Simulation summary

[r2SCAN] Nd₃UO₆Cl₃ in P6₃/m: Nd 5d electron count per atom (filled states) = 1.2, neodymium 5d band centre (filled states only, valence band top at zero) = -3.19 eV, U 6d electron count per atom (filled states) = 1.7, uranium 6d band centre (filled states only, valence band top at zero) = -3.96 eV, U 5f electron count per atom (filled states) = 2.4, uranium 5f band centre (filled states only, valence band top at zero) = -2.42 eV
[r2SCAN] Ti₂Ni₂AlSb in I4̄2d: Ti 3d electron count per atom (filled states) = 2.9, titanium 3d band centre (filled states only, valence band top at zero) = -1.50 eV, Ni 3d electron count per atom (filled states) = 8.8, nickel 3d band centre (filled states only, valence band top at zero) = -2.20 eV, Al 3p electron count per atom (filled states) = 2.6, aluminum 3p band centre (filled states only, valence band top at zero) = -1.92 eV
[r2SCAN] Sc₈CS₄ in R3̄m: Sc 3d electron count per atom (filled states) = 1.9, barycentre of the filled part of the Sc 3d band referenced to the Fermi energy = -2.36 eV, C 2p electron count per atom (filled states) = 3.5, barycentre of the filled part of the C 2p band referenced to the Fermi energy = -2.77 eV, S 3p electron count per atom (filled states) = 4.7, barycentre of the filled part of the S 3p band referenced to the Fermi energy = -5.36 eV
[r2SCAN] Sr₂Au₄Al₃Sn in P4̄m2: Sn 5p electron count per atom (filled states) = 3.1, barycentre of the filled part of the Sn 5p band referenced to the Fermi energy = -3.30 eV
[r2SCAN+rVV10] K₃Y₃SnS₈ in R3̄m: K 3p electron count per atom (filled states) = 6.0, potassium 3p band centre (filled states only, valence band top at zero) = -12.66 eV, Y 4d electron count per atom (filled states) = 1.7, Sn 5s electron count per atom (filled states) = 1.2, tin 5s band centre (filled states only, valence band top at zero) = -7.16 eV, Sn 5p electron count per atom (filled states) = 1.9
[r2SCAN] Y₃ZnGa₃Ge₂ in P6̄2m: Y 4d electron count per atom (filled states) = 2.2, barycentre of the filled part of the Y 4d band referenced to the Fermi energy = -2.72 eV, Zn 3d electron count per atom (filled states) = 9.9, barycentre of the filled part of the Zn 3d band referenced to the Fermi energy = -8.15 eV, Ga 4s electron count per atom (filled states) = 1.2, barycentre of the filled part of the Ga 4s band referenced to the Fermi energy = -6.62 eV
[r2SCAN+U] Ca₂AcUO₆ in R3: U 5f electron count per atom (filled states) = 2.5, uranium 5f band centre (filled states only, valence band top at zero) = -1.50 eV, O 2p electron count per atom (filled states) = 4.9, oxygen 2p band centre (filled states only, valence band top at zero) = -2.69 eV
[r2SCAN] Zr₂Ir₂SbAs in Pm: Zr 4d electron count per atom (filled states) = 3.0, zirconium 4d band centre (filled states only, valence band top at zero) = -2.26 eV, Ir 5d electron count per atom (filled states) = 8.1, iridium 5d band centre (filled states only, valence band top at zero) = -2.77 eV, Sb 5s electron count per atom (filled states) = 1.5, antimony 5s band centre (filled states only, valence band top at zero) = -10.14 eV
[r2SCAN] Ga-I: Ga 4s electron count per atom (filled states) = 1.0, barycentre of the filled part of the Ga 4s band referenced to the Fermi energy = -6.32 eV, Ga 4p electron count per atom (filled states) = 1.9, barycentre of the filled part of the Ga 4p band referenced to the Fermi energy = -3.86 eV
[r2SCAN] Ti₆NbGa₅ in Immm: Ti 3d electron count per atom (filled states) = 2.9, barycentre of the filled part of the Ti 3d band referenced to the Fermi energy = -1.67 eV, Nb 4d electron count per atom (filled states) = 4.5, barycentre of the filled part of the Nb 4d band referenced to the Fermi energy = -1.68 eV, Ga 4s electron count per atom (filled states) = 1.2, barycentre of the filled part of the Ga 4s band referenced to the Fermi energy = -7.07 eV
[r2SCAN] TiV8 in I4/mmm: Ti 3d electron count per atom (filled states) = 3.0, barycentre of the filled part of the Ti 3d band referenced to the Fermi energy = -1.52 eV, V 3d electron count per atom (filled states) = 4.0, barycentre of the filled part of the V 3d band referenced to the Fermi energy = -1.52 eV
[r2SCAN] BaNiIn₃ in I4mm: In 5p electron count per atom (filled states) = 2.3, barycentre of the filled part of the In 5p band referenced to the Fermi energy = -2.38 eV